{"formula": "CoFe3", "sg": "P4/mmm", "xc": "LAK", "magnetization M [μB per atom]": 2.5, "lab value": "CoFe3 (phase not stated): saturation moment per atom = 2.5 μB (approximate peak value of Fe-Co alloys near this composition)"}
{"formula": "rhombohedral Ta4CrC5", "sg": "R-3m", "case": "under biaxial strain of -1% in the (10-10) plane", "xc": "DFT (PBEsol)", "magnetization M [μB per atom]": 0.2}